Calculated properties

## amorphous Si67La33 oxynitride with 55% N
r2SCAN+U with HSE06's shift results
remark: a learned potential made the glass
theoretical optical gap E_opt from Tauc extrapolation: 3.934 eV
index of refraction (n) for 633 nm light: 2.016

## Si₂₁.₈Zn₁₀.₂La₅.₆O₆₂.₃ glass
r2SCAN+U with HSE06's shift results
remark: a learned potential made the glass
theoretical optical gap E_opt from Tauc extrapolation: 5.545 eV
index of refraction (n) for 633 nm light: 1.696

## AsTe glass (atomic ratio As:Te = 14:86)
r2SCAN with HSE06's shift results
theoretical optical gap E_opt from Tauc extrapolation: 0.782 eV
index of refraction (n) for 1550 nm light: 4.316

## GeAsTeSe glass (atomic ratio Ge:As:Te:Se = 44:26:10:20)
r2SCAN with HSE06's shift results
remark: a learned potential made the glass; this method failed a lab check: Tauc gap, between like materials
theoretical optical gap E_opt from Tauc extrapolation: 0.529 eV